compound	space group	system	functional	remark	net p spin on the atom (in its PAW sphere) [electrons]
θ-aluminium oxide	#12	fluorine substituting for oxygen adjacent to the hydrogen interstitial, charge +1, spin 1/2, on the O site with 3 Al at a mean 1.83 Å, about C1 symmetry, nucleus: O with 3 Al at 1.77 to 1.87 Å, 2.28 Å from the atom with the most spin	HSE06	this charge is never the stable one	0.028